Formula & Method & Result \\
\hline
ZnSe(110) [F$\bar{4}$3m]/Li$_2$S(110) [Fm$\bar{3}$m], lattice match 2 & r2SCAN+rVV10 with HSE06 band edges & valence band lineup (ZnSe measured from Li$_2$S) 0.925 eV; conduction band lineup (ZnSe measured from Li$_2$S) -1.06 eV \\
R-3m CdCl2(0001) on P-3m1 SnS2(0001) & r2SCAN+rVV10 with HSE06 band edges & valence band lineup (CdCl$_2$ measured from SnS$_2$) -1.57 eV; conduction band lineup (CdCl$_2$ measured from SnS$_2$) 1.00 eV \\
R-3c GaF3(01-12) on P43212 ZnP2(001) & r2SCAN+rVV10 with HSE06 band edges & valence band lineup (GaF$_3$ measured from ZnP$_2$) -5.20 eV; conduction band lineup (GaF$_3$ measured from ZnP$_2$) 0.436 eV \\
RbF(100) [Fm$\bar{3}$m]/Sb$_2$Se$_3$(100) [Pnma], lattice match 2 & r2SCAN+rVV10 with HSE06 band edges & valence band lineup (RbF measured from Sb$_2$Se$_3$) -2.09 eV; conduction band lineup (RbF measured from Sb$_2$Se$_3$) 4.31 eV \\
MoS$_2$(0001) [P6$_3$/mmc]/Ag$_2$ZnSnS$_4$(001) [I$\bar{4}$2m] & r2SCAN+rVV10 with HSE06 band edges & valence band lineup (MoS$_2$ measured from Ag$_2$ZnSnS$_4$) -0.538 eV; conduction band lineup (MoS$_2$ measured from Ag$_2$ZnSnS$_4$) -0.417 eV \\
LaAlO$_3$(11$\bar{2}$0) [R$\bar{3}$c]/ZnTe(110) [F$\bar{4}$3m] & r2SCAN+rVV10 with HSE06 band edges & valence band lineup (LaAlO$_3$ measured from ZnTe) -3.03 eV; conduction band lineup (LaAlO$_3$ measured from ZnTe) 0.176 eV \\
Pna21 ZnCl2(110) on P-3m1 SrMg2As2(0001), fit 2 & r2SCAN+rVV10 with HSE06 band edges & valence band lineup (ZnCl$_2$ measured from SrMg$_2$As$_2$) -3.71 eV; conduction band lineup (ZnCl$_2$ measured from SrMg$_2$As$_2$) -0.00317 eV \\
SrS(100) [Fm$\bar{3}$m]/CdTe(100) [F$\bar{4}$3m] & r2SCAN+rVV10 with HSE06 band edges & valence band lineup (SrS measured from CdTe) -1.09 eV; conduction band lineup (SrS measured from CdTe) 1.04 eV \\
BiO$_2$(111) [C2/c]/Th$_3$N$_4$(0001) [R$\bar{3}$m] & r2SCAN+rVV10 with HSE06 band edges & valence band lineup (BiO$_2$ measured from Th$_3$N$_4$) -1.82 eV; conduction band lineup (BiO$_2$ measured from Th$_3$N$_4$) -1.74 eV \\
TlSe(110) [I4/mcm]/TlInSe$_2$(110) [I4/mcm] & r2SCAN+rVV10 with HSE06 band edges & valence band lineup (TlSe measured from TlInSe$_2$) 0.197 eV; conduction band lineup (TlSe measured from TlInSe$_2$) -0.229 eV \\
InP(110) [F$\bar{4}$3m]/CdSnP$_2$(101) [I$\bar{4}$2d], lattice match 3 & r2SCAN+rVV10 with HSE06 band edges & valence band lineup (InP measured from CdSnP$_2$) -0.113 eV; conduction band lineup (InP measured from CdSnP$_2$) 0.0701 eV \\
MgO(100) [Fm$\bar{3}$m]/PbTe(100) [Fm$\bar{3}$m] & r2SCAN+rVV10 with HSE06 band edges & valence band lineup (MgO measured from PbTe) -1.92 eV; conduction band lineup (MgO measured from PbTe) 4.38 eV \\